When Si3As4 [P31c] (-3.6% biaxial strain in the (0001) plane) is calculated with HSE03 (remark: doubtful: the step to a band edge, which was taken from another method's bands, may not hold here), the calculated direct gap Eg,dir is 0.610 eV.

We ran vdW-DF-C09 on In2GaSe4 [P3m1, No. 156] (at the lattice parameters of In2GaS4) and found that its electronic DOS in a window of about ±0.2 eV centered on the Fermi energy is 0.432 states/eV per atom.

When AuVF6 [P42/mcm, No. 132] is calculated with PBE+U, the average volume per atom is 14.2 Å^3/atom.

When BiVC2 [R3m, No. 160] is calculated with MACE-MPA-0+D3(BJ) (machine-learned potential) (remark: without LO-TO splitting), the highest phonon wavenumber at q = 0 (without LO–TO splitting) is 530 cm-1.

We ran PBE+D3 on AuAg3In2 [P-6m2, No. 187] (at 8 GPa) and found that its electronic DOS in a window of about ±0.2 eV centered on the Fermi energy is 0.209 states/eV per atom.

When ZnCdSSe [Pm, No. 6] (+1% [010] uniaxial strain) is calculated with PBE, the average volume per atom is 24.8 Å^3/atom.

We ran PBE0@PBE on HgZn7Te8 [Pm] (+1.5% biaxial strain in the (010) plane) and found that its calculated band-gap energy is 2.16 eV.

When a freestanding sheet of GeBi2Te4 (uniaxial ε = -1% along the shortest lattice translation) is calculated with HSE06, the VBM depth below vacuum is 5.38 eV.